Within r2SCAN meta-GGA, orthorhombic SmRh2Si2 (samarium rhodium silicide) [No. 69] is found to have a DOS within ~0.4 eV of EF of 0.919 states/eV per atom and an electron spin polarization in an energy window around EF of 60.95 %. Within r2SCAN+SOC, the tetragonal intermetallic BaMgAg(100) surface [No. 129] (slab thickness = 4.7 Å) is found to have a calculated electronic band gap of 0.0 eV. Within HSE12s, a (100) slab of tetragonal Ta4AlSi (tantalum aluminum silicide) [No. 97] (slab thickness = 9.3 Å) is found to have a WF of 3.7 eV. Within DFT-LDA, antimony substituting for manganese (Sb_Mn) in B2 MnPd (substituted fraction x = 1/16) is found to have a DOS within ~0.4 eV of EF of 0.685 states/eV per atom, an electron spin polarization in an energy window around EF of -1.48 %, a total spin magnetic moment of the cell of 3.361 μB and a highest spin moment of any atom of 3.658 μB. the monoclinic PbSSeSn(010) surface [No. 8] (slab thickness = 4.2 Å) was studied in PET-OMat-S (machine-learned potential), where its surface energy equals 0.2 J m⁻². Within MACE-MPA-0 (machine-learned potential), the orthorhombic intermetallic Ti3Zn2Ga(100) surface [No. 65] (slab thickness = 5.9 Å) is found to have a surface energy of 1.6 J m⁻². Within mBEEF, the (001) surface of Ba2SnBi2 [Immm] (5.1 Å film) is found to have a WF of 1.9 eV. the tetragonal ordered Hf0.5Zr2.5In2(110) surface [No. 123] (slab thickness = 8.8 Å) was studied in HISS, where its DOS within ~0.2 eV of EF equals 0.866 states/eV per atom. Within r2SCAN+rVV10, iridium substituting for selenium (Ir_Se) (site 2 of 2) in β-O2Se (substituted fraction x = 1/8) is found to have a calculated largest spacing between adjacent energy levels near the Fermi level of 1.468 eV and a calculated E_gap (HOMO-LUMO) of 1.468 eV. Within HISS, a neutral platinum vacancy (V_Pt) (next to 6 Se) in trigonal Nb2Pt3S8Se2 [No. 164] (45 atoms/cell) (remark: doubtful: the cells may differ in a second way, such as a distortion that only some of them made, so their differences needn't come from the stated change) is found to have a DOS within ~0.4 eV of EF of 0.139 states/eV per atom. A (001) slab of tetragonal YCu4P2 (yttrium copper phosphide) [No. 136] (slab thickness = 9.4 Å) was studied in HISS, where its DOS within ~0.2 eV of EF equals 0.268 states/eV per atom. Ga substituting for Cu in B2 PdCu [Pm-3m] (12.5% Ga) was studied in HSE12s, where its DOS within ~0.4 eV of EF equals 0.176 states/eV per atom. Within EAM (force field), the tetragonal intermetallic Co2Cu2Al(101) surface [No. 139] (slab thickness = 8.2 Å) is found to have a surface energy of 1.6 J m⁻². Within DFT (PBEsol), Ti substituting for Mo in MoCoNi2Si5 [I-4m2] (1 in 5) is found to have a ΔE_sub of -1.7 eV. A neutral magnesium-on-yttrium antisite (Mg_Y) (12-fold site) in tetragonal intermetallic MgYSn2 [No. 121] (32 atoms/cell) was studied in DFT (PBEsol), where its DOS within ~0.4 eV of EF equals 0.311 states/eV per atom. Bismuth substituting for polonium (Bi_Po) in tetragonal FrLiPo2Zn [No. 119] (substituted fraction x = 1/10) was studied in HSE06 hybrid DFT, where its ΔE_sub equals 1.7 eV. Within DFT (PBEsol), tetragonal intermetallic Ti5Ru4Ga [No. 123] is found to have a DOS within ~0.4 eV of EF of 0.586 states/eV per atom. the tetragonal In3NSb2(100) surface [No. 119] (slab thickness = 8.4 Å) was studied in PET-OMat-S (machine-learned potential), where its surface energy equals 0.2 J m⁻². Within r2SCAN meta-GGA, germanium substituting for aluminum (Ge_Al) in hexagonal intermetallic HfTiPd4Al2 [No. 187] (substituted fraction x = 1/8) is found to have a cell length a of 4.237 Å, a cell length c of 8.388 Å, a mean distance between the dopant and its 6 nearest neighbours of 2.560 Å and a volumetric strain based on volume per atom of -0.021 %. Within r2SCAN meta-GGA, tetragonal CaSnS2 (calcium tin sulfide) [No. 123] is found to have a cell length a of 4.074 Å, a cell length c of 5.767 Å, a theoretical density of 3.866 g/cm3, an average nearest-neighbor distance of 2.881 Å and an avg. distance from S to its 6 NNs of 2.882 Å. cubic intermetallic NiCuZnAl [No. 216] was studied in DFT-LDA (remark: doubtful: it includes the strain energy of another functional's geometry), where its formation energy per atom equals -0.3 eV atom⁻¹. A neutral antimony vacancy (V_Sb) in hexagonal AuN2SbTi4 [No. 187] (32-atom supercell, referenced to the pure elements) was studied in optB86b-vdW (remark: doubtful: it includes the strain energy of another functional's geometry), where its E_f equals 0.6 eV. the trigonal Cd3MgSTe3(11-20) surface [No. 156] (slab thickness = 4.5 Å) was studied in HSE06 hybrid DFT, where its electron affinity χ equals 2.9 eV. A (11-20) slab of trigonal MgYAlGe2 (magnesium yttrium aluminum germanide) [No. 156] (slab thickness = 4.2 Å) was studied in HISS, where its calculated direct band gap equals 1.364 eV. Within N12, a neutral antimony-on-gallium antisite (Sb_Ga) (next to 2 As and 2 Sb) in tetragonal ordered GaAs0.25Sb0.75 [No. 115] (32 atoms/cell) is found to have a calculated E_gap (HOMO-LUMO) of 0.000 eV. Within DFT-LDA, the (110) surface of MgPd2Cu [Fm-3m] (6.4 Å film) (remark: doubtful: it includes the strain energy of another functional's geometry) is found to have a surface energy of 1.8 J m⁻². Within HSE06 hybrid DFT, Si substituting for C in Nb2C [Pnma] (1 in 8) is found to have a ΔE_sub of 3.3 eV. A neutral Pt vacancy in Zr2VPt [P4/mmm] (32-atom cell) was studied in r2SCAN meta-GGA, where its DOS within ~0.4 eV of EF equals 0.740 states/eV per atom, its electron spin polarization in an energy window around EF equals -39.45 %, its total spin magnetic moment of the cell equals 13.33 μB and its highest spin moment of any atom equals 2.037 μB. A (11-20) slab of rhombohedral Ba2AuN (barium gold nitride) [No. 166] (slab thickness = 6.0 Å) was studied in HSE12s+SOC (remark: doubtful: it includes the strain energy of another functional's geometry), where its surface energy equals 0.5 J m⁻². Within MACE-MPA-0 (machine-learned potential), Ir4As4Te3Se [R3] is found to have a mean atomic volume of 20 A^3/atom. Within MS0, tetragonal AsAuBaPtSb [No. 129] is found to have a mean atomic volume of 23 A^3/atom. Silver substituting for palladium (Ag_Pd) in orthorhombic intermetallic Pt5Pd2Zn [No. 55] (substituted fraction x = 1/8) was studied in r2SCAN meta-GGA, where its cell length a equals 5.513 Å, its b-axis lattice constant equals 11.04 Å, its cell length c equals 3.943 Å, its mean distance between the dopant and its 12 nearest neighbours equals 2.788 Å and its volumetric strain based on volume per atom equals 0.445 %.